DFT results

crystal  case  theory  remark  log10 of the rate of crossing the barrier in s⁻¹ (from the gas at 1 Torr, per free site, 25 °C)  log10 of the rate of crossing the barrier in s⁻¹ (from the gas at 1 Torr, per free site, 250 °C)  log10 of the rate of crossing the barrier in s⁻¹ (from the gas at 1 Torr, per free site, 600 °C)
(100) germanium with a 2×1 dimer reconstruction and every dimer atom singly H-terminated  etch step (*Ge)2(*GeH)Ge(NH2) + H2O(g) → (*Ge)2Ge(NH2)(OH) + *GeH2 (H2O breaking the Ge-Ge dimer bond), computational cell spanning 1.28 nm² in the surface plane  transition-state theory on RPBE//r2SCAN+rVV10  r2SCAN+rVV10 missed its lab check on barriers  -18.6  -9.4  -4.4